r2SCAN+rVV10 run on adsorbed AlCl3 on bare amorphous HfO2, molecular adsorption, coverage 0.84 nm⁻² (remark: one small patch, and a learned potential made the glass) finished: d_min(Cl_ads-Hf_surf) = 2.65 Å, d_min(Al_ads-O_surf) = 1.73 Å, largest change in aluminum-chlorine bond length on adsorption = 0.195 Å